According to DFT (PBEsol), TiTaC2 [Pmmn] (+2.4% uniaxial strain along [100], other dimensions held) has a lowest optical phonon at the zone centre (negative if imaginary) of 122.9 cm⁻¹.
According to DFT (PBEsol), AlGaIn2O6 [R3] has a lowest optical phonon at the zone centre (negative if imaginary) of 138.2 cm⁻¹, a mean electronic relative permittivity of 4.434, a long-wavelength refractive index (mean over directions) of 2.106 and a birefringence (extraordinary less ordinary index) of -0.069.
At the DFT (PBEsol) level, FeVSb [F-43m] (on the lattice of NbFeSb) shows a lowest optical phonon at the zone centre (negative if imaginary) of 184.6 cm⁻¹.
At the optB88-vdW level, RuSi<sub>2</sub> [Fm-3m] (on the lattice of CoSi2) shows a lowest optical phonon at the zone centre (negative if imaginary) of 368.3 cm⁻¹.
At the PET-MAD-S 1.6 (machine-learned potential) level, Ir2PtPdSi4 [Pm] shows a lowest optical phonon at the zone centre (negative if imaginary) of 73.69 cm⁻¹.
According to PBE+D3(BJ), AlBNP [P-6m2] (+1.5% biaxial strain in the (0001) plane) has a lowest optical phonon at the zone centre (negative if imaginary) of 51.51 cm⁻¹.
At the SevenNet-0 (machine-learned potential) level, SnZrBa<sub>2</sub>O<sub>6</sub> [P4/mmm] shows a lowest optical phonon at the zone centre (negative if imaginary) of 76.25 cm⁻¹.
At the PET-OMat-S (machine-learned potential) level, AlGaIn6N8 [P3m1] shows a lowest optical phonon at the zone centre (negative if imaginary) of 79.98 cm⁻¹.
At the DFT (PBEsol) level, PtSe [P42/mmc] (on the lattice of PtS) shows a lowest optical phonon at the zone centre (negative if imaginary) of 83.41 cm⁻¹.
According to DFT (PBE), PdNiZn2 [Pmmm] (+2.4% shear strain between [100] and [001]) has a lowest optical phonon at the zone centre (negative if imaginary) of 124.2 cm⁻¹.
In experiments on unstrained WS2 (3R, R3m), the electronic permittivity is 6.8 (along c, 77 K, derived from reflectance at 0.83 um, liquid-nitrogen temperature). According to PBE+D3(BJ), tungsten(IV) sulfide (WS<sub>2</sub>) [P6<sub>3</sub>/mmc] (-2% biaxial strain in the (0001) plane) has a lowest optical phonon at the zone centre (negative if imaginary) of 30.69 cm⁻¹ and a mean electronic relative permittivity of 11.55.
According to PET-OMAD-S (machine-learned potential), AlInScN<sub>3</sub> [P-3m1] has a lowest optical phonon at the zone centre (negative if imaginary) of 85.16 cm⁻¹.
At the r2SCAN meta-GGA level, cubic calcium titanium trioxide [Pm-3m] (at 8 GPa) shows a lowest optical phonon at the zone centre (negative if imaginary) of -69.49 cm⁻¹.
At the PBE+D3(BJ) level, fluorite calcium difluoride (-1.5% uniaxial strain along [110]) shows a lowest optical phonon at the zone centre (negative if imaginary) of 239.4 cm⁻¹.
At the DFT (PBE) level, Ga3PBiSb [P3m1] shows a lowest optical phonon at the zone centre (negative if imaginary) of 35.52 cm⁻¹.
At the DFT (PBE) level, a two-dimensional structure of InTaPCl (+3% biaxial strain in its plane) shows a lowest optical phonon at the zone centre (negative if imaginary) of 18.19 cm⁻¹.